DFT results

formula  case  functional  remark  result
α-cristobalite SiO₂(101) slab with 4.9 single Si–OH groups per square nanometer of surface  reaction O-BCl2* + N2H4 → O-BCl(NHNH2)* + HCl (co-reactant's ligand exchange; following O-H* + BCl3 → O-BCl2* + HCl; the grafted B is bonded to one O of the surface), 1.63 nm² cell  HSE06-D3(BJ)//r²SCAN+rVV10  -  calculated initial band gap E_g of the thin slab with its surface states 7.48 eV; E_HOMO (slab, vs. vacuum, before reaction) -8.95 eV; position of the initial slab's lowest empty electronic state relative to E_vac -1.47 eV; calculated electronic gap of the thin slab model with its surface states following the reaction and release of any volatile product 5.93 eV; highest occupied level of the slab relative to the vacuum level after the reaction and removal of any gaseous product -7.28 eV; slab LUMO energy relative to vacuum after the reaction step (any gaseous product removed) -1.34 eV
β-Si3N4(0001) with 6.0 NH2 and 6.0 NH per nm²  reaction N-AlMeCl* + N2H4 → N-AlCl(NHNH2)* + CH4 (co-reactant's ligand exchange; following N-H* + AlMe2Cl → N-AlMeCl* + CH4; the grafted Al is bonded to one N and two NH2 of the surface), 1.50 nm² cell  HSE06-D3(BJ)//r²SCAN+rVV10  -  calculated initial band gap E_g of the thin slab with its surface states 4.50 eV; E_HOMO (slab, vs. vacuum, before reaction) -5.42 eV; position of the initial slab's lowest empty electronic state relative to E_vac -0.92 eV; calculated E_LUMO − E_HOMO of the thin slab in the TS configuration (surface states counted) 4.48 eV; calculated electronic gap of the thin slab model with its surface states following the reaction and release of any volatile product 4.34 eV; highest occupied level of the slab relative to the vacuum level after the reaction and removal of any gaseous product -5.16 eV
Si(100)-(2×1) surface with one NH₂ and one H per dimer (all NH₂ on the same side of the dimer row)  etch step (*Si)2(*SiH)Si(NH2) + H2O(g) + H2O(g) → (*Si)2Si(NH2)(OH) + *SiH2 + H2O(g) (H2O breaking the Si-Si dimer bond, with a second H2O as the proton's relay), 1.18 nm² cell  HSE06-D3(BJ)//r²SCAN+rVV10  its k-points omit Γ, so the gap may be too wide; the saddle may be that of another motion  calculated thin-slab energy gap at the reaction saddle point, taking surface states into account 1.76 eV